compound	symmetry	system	theory	remark	mean electronic dielectric constant ε∞	static refractive index n(0) averaged over directions
Ga2PAs	Cm, no. 8	under biaxial strain of +2% in the (010) plane	DFT-r2SCAN	doubtful	10.72	3.274